AgBrCl (space group #11), 2D sheet, N = 2 layers; r2SCAN+D3(BJ); work function 6.73 eV
AuCuIn (space group #139), (001)-oriented surface, 6.8 Å thin film; HSE06 (remark: doubtful); work function 4.14 eV
CaMnIrGe2 (space group I-4m2), (100) surface, 8.0 Å film; HSE06; work function 3.70 eV
Fe2PdPt (space group #123), (110)-oriented surface, 5.7 Å thin film; r²SCAN; work function 4.74 eV